| Crystal | Space group | Method | Energy of mixing from EuIn2 and EuZn2 in the Imma structure [meV/atom] |
|---|---|---|---|
| EuZnIn intermetallic | Imm2, no. 44 | PET-OMat-S (machine-learned potential) | -15.40 |